Simulation summary

According to r2SCAN+rVV10, Be3CdSTe3 in No. 160 has a hole effective mass (harmonic mean over directions) of 0.365 mₑ. At the BEEF-vdW level, TiSiC2 in No. 31 (remark: doubtful) shows a hole effective mass (harmonic mean over directions) of 1.501 mₑ. According to r2SCAN+rVV10, TiAg2Rb2Se4 in No. 21 has a hole effective mass (harmonic mean over directions) of 0.723 mₑ. At the LDA level, ordered Ga0.2Al0.8P in No. 119 shows a hole effective mass (harmonic mean over directions) of 0.314 mₑ. According to r2SCAN, Zn2InNO2 in Cmc21 has a hole effective mass (harmonic mean over directions) of 0.350 mₑ. According to LDA, HgSrKP in No. 216 has a hole effective mass (harmonic mean over directions) of 0.338 mₑ. According to vdW-DF-cx, Sr2YAgSe4 in P2/m has a hole effective mass (harmonic mean over directions) of 0.486 mₑ. According to r2SCAN, LiCa2NSe in P4/mmm has a hole effective mass (harmonic mean over directions) of 0.457 mₑ. At the r2SCAN level, ordered InP0.6As0.4 in No. 119 shows a hole effective mass (harmonic mean over directions) of 0.118 mₑ, a Voigt–Reuss–Hill shear modulus of 32.17 GPa, an isotropic Young's modulus in the Voigt–Reuss–Hill (VRH) scheme of 82.63 GPa, a C11 of 114.3 GPa and a C12 of 27.62 GPa. According to r2SCAN, HgZn2CdSTe3 in No. 38 has a hole effective mass (harmonic mean over directions) of 0.172 mₑ, a maximum zone-centre vibrational frequency of the computational cell of 250.4 cm-1 and a mixing energy relative to CdHg3STe3 and CdZn3STe3 in the Amm2 structure of 12.39 meV per atom. According to OFR2, PtNa2S2 in No. 71 has a hole effective mass (harmonic mean over directions) of 1.154 mₑ. According to TASK, CaAl2Se4 in I-42m has a hole effective mass (harmonic mean over directions) of 1.242 mₑ. At the r2SCAN+D3(BJ) level, BiBa4SbO8 in No. 65 shows a hole effective mass (harmonic mean over directions) of 0.992 mₑ. At the r2SCAN level, In4AlPAs4 in Imm2 shows a hole effective mass (harmonic mean over directions) of 0.121 mₑ. At the optB88-vdW level, GaAlCs2F8 in No. 139 shows a hole effective mass (harmonic mean over directions) of 2.443 mₑ. According to TM, SnBa6S8 in No. 225 has a hole effective mass (harmonic mean over directions) of 0.878 mₑ. At the PBEsol level, SnSrBa in No. 216 (remark: doubtful: the gap is so narrow that the bands may be inverted) shows a hole effective mass (harmonic mean over directions) of 0.480 mₑ. At the r2SCAN level, BeCd2SeTe2 in No. 44 shows a hole effective mass (harmonic mean over directions) of 0.256 mₑ, a Voigt–Reuss–Hill shear modulus of 18.83 GPa, an isotropic Young's modulus in the Voigt–Reuss–Hill (VRH) scheme of 50.17 GPa, a Hill-averaged Poisson ratio of 0.332 and a v_L (polycrystal) of 3.689 km/s. According to r2SCAN, Fr2AsIBr4 in No. 107 (remark: doubtful) has a hole effective mass (harmonic mean over directions) of 2.051 mₑ. At the r2SCAN level, Rb2SeI6 in Fm-3m (remark: doubtful) shows a hole effective mass (harmonic mean over directions) of 0.824 mₑ. According to AM05, Ba5Sb2OSe in P4/mmm has a hole effective mass (harmonic mean over directions) of 0.220 mₑ, a Voigt–Reuss–Hill shear modulus of 21.59 GPa, an isotropic Young's modulus in the Voigt–Reuss–Hill (VRH) scheme of 54.14 GPa, a C11 of 72.33 GPa and a C12 of 19.61 GPa. According to PBEsol, AuRb2As in No. 63 has a hole effective mass (harmonic mean over directions) of 1.220 mₑ, a Voigt–Reuss–Hill shear modulus of 8.37 GPa, an isotropic Young's modulus in the Voigt–Reuss–Hill (VRH) scheme of 22.03 GPa, a Hill-averaged Poisson ratio of 0.316 and a v_L (polycrystal) of 2.320 km/s. According to LDA, Al2TeSe4 in No. 87 has a hole effective mass (harmonic mean over directions) of 0.810 mₑ, a Voigt–Reuss–Hill shear modulus of 23.35 GPa, an isotropic Young's modulus in the Voigt–Reuss–Hill (VRH) scheme of 54.38 GPa, a C11 of 55.68 GPa, a C12 of -2.22 GPa and a C13 of 14.84 GPa. At the PBEsol level, CuKO in No. 63 (remark: doubtful) shows a hole effective mass (harmonic mean over directions) of 0.736 mₑ. According to PBEsol, Al4CdSb4S in No. 160 has a hole effective mass (harmonic mean over directions) of 0.193 mₑ. According to r2SCAN+D4, AuRb2Cs2Br3 in No. 65 (remark: doubtful) has a hole effective mass (harmonic mean over directions) of 2.237 mₑ. According to TASK, CaBa2Cl6 in No. 189 has a hole effective mass (harmonic mean over directions) of 1.414 mₑ. At the PBEsol level, BeZn4Se3Te2 in Imm2 shows a hole effective mass (harmonic mean over directions) of 0.242 mₑ, a Voigt–Reuss–Hill shear modulus of 29.25 GPa, an isotropic Young's modulus in the Voigt–Reuss–Hill (VRH) scheme of 75.61 GPa, a Hill-averaged Poisson ratio of 0.292 and a v_L (polycrystal) of 4.286 km/s. According to r2SCAN+D3(BJ)-ATM, IrNaS2 in No. 160 has a hole effective mass (harmonic mean over directions) of 1.005 mₑ. According to PBEsol, ScPS2 in Cm has a hole effective mass (harmonic mean over directions) of 0.659 mₑ, a Voigt–Reuss–Hill shear modulus of 15.38 GPa, an isotropic Young's modulus in the Voigt–Reuss–Hill (VRH) scheme of 38.93 GPa, a Hill-averaged Poisson ratio of 0.266 and a v_L (polycrystal) of 4.309 km/s. At the r2SCAN level, half-Heusler IrZrSb shows a hole effective mass (harmonic mean over directions) of 0.339 mₑ, a Voigt–Reuss–Hill shear modulus of 77.14 GPa, an isotropic Young's modulus in the Voigt–Reuss–Hill (VRH) scheme of 199.9 GPa, a C11 of 261.3 GPa and a C12 of 114.4 GPa. At the PBEsol level, ordered Sn0.5Si0.5S2 in No. 82 shows a hole effective mass (harmonic mean over directions) of 0.765 mₑ, a Voigt–Reuss–Hill shear modulus of 12.18 GPa, an isotropic Young's modulus in the Voigt–Reuss–Hill (VRH) scheme of 30.14 GPa, a C11 of 36.09 GPa and a C12 of -0.38 GPa.